Simulation summary

K5Sr2Bi3 (100) (#139), d_slab = 11.5 Å by DFT (PBEsol) -> surface energy γ 0.3 J/m^2
GeSnC2 (11-20) (#160), d_slab = 6.8 Å by DFT (PBE) -> surface energy γ 0.6 J/m^2